We ran r2SCAN meta-GGA on MgHfZn2 (space group Cmcm) and found that its crystal density is 7.70 g/cm³, its energy relative to competing phases is 72 meV/atom, its cohesive energy per atom is 2.90 eV/atom and its N(E_F) is 0.60 per eV per atom. We ran r2SCAN+rVV10 on the terbium indium zirconium sulfide TbInZrS₅ (space group P2₁/c) and found that its crystal density is 4.96 g/cm³ and its energy relative to competing phases is 37 meV/atom. We ran r2SCAN+U+rVV10 on the bismuth copper cobalt oxide Bi₂CuCoO₆ (space group Cm) and found that its crystal density is 8.80 g/cm³ and its energy relative to competing phases is 92 meV/atom. When V₂SiSe₅ (space group P2₁/m) is calculated with r2SCAN meta-GGA, the crystal density is 4.85 g/cm³, the energy relative to competing phases is 11 meV/atom and the cohesive energy per atom is 4.14 eV/atom. We ran r2SCAN+rVV10 on the zirconium platinum antimonide Zr₂PtSb₄ (space group I4/mmm) and found that its crystal density is 9.52 g/cm³, its energy relative to competing phases is 317 meV/atom, its cohesive energy per atom is 4.62 eV/atom and its N(E_F) is 0.45 per eV per atom. We ran r2SCAN meta-GGA on CaSiAs₂S₆ (space group P1̄) (spin-paired calculation) and found that its crystal density is 2.64 g/cm³ and its cohesive energy per atom is 3.76 eV/atom. We ran r2SCAN meta-GGA on MgMn2C (space group P63/mmc) and found that its crystal density is 4.73 g/cm³, its energy relative to competing phases is 56 meV/atom, its cohesive energy per atom is 3.95 eV/atom and its N(E_F) is 0.42 per eV per atom. When Rh₂Al₂Bi intermetallic (space group C2/m) (spin-paired calculation) is calculated with r2SCAN+rVV10, the crystal density is 8.91 g/cm³, the cohesive energy per atom is 5.23 eV/atom and the N(E_F) is 0.223 per eV per atom. When the rhodium zinc arsenide RhZn₃As₃ (space group C2/m) is calculated with r2SCAN+rVV10, the crystal density is 6.80 g/cm³, the energy relative to competing phases is 163 meV/atom, the cohesive energy per atom is 3.05 eV/atom and the N(E_F) is 0.18 per eV per atom. We ran r2SCAN+U+rVV10 on FeGeF7 (space group P2/m) and found that its crystal density is 4.16 g/cm³ and its energy relative to competing phases is 3 meV/atom. We ran r2SCAN meta-GGA on the manganese iron hafnium nitride MnFeHfN₃ (space group Imm2) and found that its crystal density is 9.02 g/cm³, its energy relative to competing phases is 108 meV/atom, its cohesive energy per atom is 5.62 eV/atom and its N(E_F) is 0.41 per eV per atom. When the silver fluoride Ag₃F₈ (space group P2₁/c) is calculated with r2SCAN meta-GGA, the crystal density is 5.29 g/cm³, the energy relative to competing phases is -5 meV/atom and the cohesive energy per atom is 2.63 eV/atom. We ran r2SCAN+rVV10 on ZnSnS (space group P21) and found that its crystal density is 4.83 g/cm³ and its energy relative to competing phases is 59 meV/atom. We ran r2SCAN meta-GGA on the bismuth oxide Bi₂O₃ (space group Pnma) and found that its crystal density is 8.40 g/cm³, its energy relative to competing phases is 35 meV/atom and its cohesive energy per atom is 3.84 eV/atom. In the lab, Bi2O3 (P21/c) shows a density of 9.33 g/cm³ (296.45 K) and a cohesive energy of 1735.6 kJ/mol (298.15 K, enthalpy of atomisation at 298 K). When Ta₃Ir₃Bi₂ intermetallic (space group P2₁/c) is calculated with r2SCAN+rVV10, the crystal density is 15.57 g/cm³, the energy relative to competing phases is 67 meV/atom, the cohesive energy per atom is 7.03 eV/atom and the N(E_F) is 0.46 per eV per atom. When BiCu(CO₃)₂ (space group Pbcn) is calculated with r2SCAN+rVV10, the crystal density is 5.67 g/cm³, the energy relative to competing phases is 50 meV/atom and the cohesive energy per atom is 5.19 eV/atom. We ran r2SCAN meta-GGA on the aluminum tungsten oxide Al₁₂W₅O₃₃ (space group R3̄c) and found that its crystal density is 6.38 g/cm³, its energy relative to competing phases is 35 meV/atom and its cohesive energy per atom is 6.40 eV/atom. When PF₃ (space group P6₃) is calculated with r2SCAN+rVV10, the crystal density is 1.95 g/cm³, the energy relative to competing phases is 66 meV/atom and the cohesive energy per atom is 4.03 eV/atom. When the cesium copper sulfide CsCuS (space group Cmcm) is calculated with r2SCAN+rVV10, the crystal density is 3.88 g/cm³, the energy relative to competing phases is -30 meV/atom and the cohesive energy per atom is 3.55 eV/atom. We ran r2SCAN meta-GGA on the lithium manganese nitride LiMn₂N₃ (space group Cmc2₁) and found that its crystal density is 4.05 g/cm³, its energy relative to competing phases is 134 meV/atom, its cohesive energy per atom is 4.16 eV/atom and its N(E_F) is 0.23 per eV per atom. When Rb7InGe8Te12 (space group R3) is calculated with r2SCAN+rVV10, the crystal density is 4.59 g/cm³, the energy relative to competing phases is 138 meV/atom and the cohesive energy per atom is 3.01 eV/atom. When VMn₂ intermetallic (space group P3̄m1) is calculated with r2SCAN meta-GGA, the crystal density is 6.38 g/cm³, the energy relative to competing phases is 18 meV/atom, the cohesive energy per atom is 3.85 eV/atom and the N(E_F) is 0.53 per eV per atom. We ran r2SCAN meta-GGA on cubic CaSiO₃ perovskite and found that its crystal density is 4.24 g/cm³ and its cohesive energy per atom is 6.14 eV/atom. Experiment gives it a density of 4.25 g/cm³ (perovskite). When the lanthanum copper sulfide LaCuS₂ (space group P3m1) is calculated with r2SCAN meta-GGA, the crystal density is 4.86 g/cm³, the energy relative to competing phases is 134 meV/atom and the cohesive energy per atom is 5.01 eV/atom. Experiment gives LaCuS2 (monoclinic, P21/c) a density of 5.3 g/cm³ (single crystal, X-ray density).